First-principles data

intermetallic Ti2V3Cr (R-3m) / DFT-r2SCAN / ΔH_f: 0.1 eV atom⁻¹